Simulation summary

- hexagonal RhTe(10-10) on cubic RbAu(110): r2SCAN+rVV10 (remark: this method failed a lab check: work of separation) W_sep 0.818 J/m2
- hexagonal Sr(10-11) on orthorhombic SiSe2(010): r2SCAN+rVV10 (remark: this method failed a lab check: work of separation) W_sep 2.14 J/m2
- amorphous Sr0.7Si0.3O1.3 on GaN: r²SCAN (remark: a learned potential made the glass) insulator mass density ρ 3.90 g/cm^3, ε_inf (insulator) 2.83
- Zr3Pt deposited on a-ZrO2: r2SCAN with HSE06 band edges (remark: a learned potential made the glass; doubtful) φ_Bp 4.25 eV
- Fm-3m LaH2(111) on P-31c Ti6O(0001): r2SCAN+rVV10 W_sep 2.35 J/m2, closest atomic contact across the interface 1.97 Å, CPD -1.85 eV
- rhombohedral B13C2(0001) on cubic Al(111): r2SCAN+rVV10 W_sep 2.93 J/m2, closest atomic contact across the interface 2.16 Å, CPD 1.18 eV
- tetragonal IrO2(100) on rhombohedral KPrS2(10-14): r2SCAN+rVV10 closest atomic contact across the interface 2.22 Å, interface dipole Δ 2.42 eV
- P63/mmc Nb4AlC3(0001) on I-43d Y2C3(110): r2SCAN+rVV10 W_sep 2.76 J/m2, closest atomic contact across the interface 2.05 Å, CPD 1.83 eV
- cubic Na(110) deposited on tetragonal Ba2ZrS4(001): r2SCAN+rVV10 with HSE06 band edges (remark: this method failed a lab check: a barrier's change between two metals on one substrate) φ_Bn -0.856 eV, φ_Bp 2.22 eV
- orthorhombic Rb2S3(100) covered by trigonal Pr2O2Se(01-11): r2SCAN+rVV10 with HSE06 band edges (remark: 4f levels left out) valence band discontinuity ΔE_v (positive if higher in Pr2O2Se) 0.254 eV, conduction band discontinuity ΔE_c (positive if higher in Pr2O2Se) 0.861 eV
- monoclinic Ir4Si5(001) on cubic NbN(100): r2SCAN+rVV10 W_sep 2.36 J/m2, closest atomic contact across the interface 1.75 Å, CPD 1.34 eV
- cubic BAs(111)A covered by hexagonal InN(10-10), coincidence cell 2: r2SCAN+rVV10 with HSE06 band edges valence band discontinuity ΔE_v (positive if higher in InN) -0.946 eV, conduction band discontinuity ΔE_c (positive if higher in InN) -2.02 eV
- tetragonal CoPt(001) on cubic ZnRh2O4(100): r2SCAN+rVV10 closest atomic contact across the interface 1.84 Å, interface dipole Δ -0.764 eV
- β-AlGaO3/β-Al0.75In0.25GaO3 on β-Ga2O3(001): a dielectric-dependent hybrid + spin-orbit coupling (remark: this method failed a lab check: barrier for holes) valence band discontinuity ΔE_v (positive if higher in β-AlGaO3) -0.0637 eV
- cubic Lu2O3(110) on cubic CaS(100): r2SCAN+rVV10 W_sep 0.873 J/m2, closest atomic contact across the interface 2.33 Å, interface dipole Δ -0.548 eV
- cubic Ag(111) deposited on cubic CaO(100): r2SCAN+rVV10 with HSE06 band edges (remark: this method failed a lab check: a barrier's change between two metals on one substrate) φ_Bn 3.06 eV, φ_Bp 2.25 eV